formula	symmetry	theory	result
PuLi2Rb3Br9	P-3m1, trigonal	r2SCAN+rVV10	atomic volume 32.0 Å^3/atom
Ba3Fe2RuO9	P63mc	r2SCAN+U	Bader volume averaged over Ba sites 21.5 Å³; Bader volume averaged over Fe sites 7.5 Å³; Bader volume averaged over Ru sites 9.2 Å³; Bader volume averaged over O sites 12.5 Å³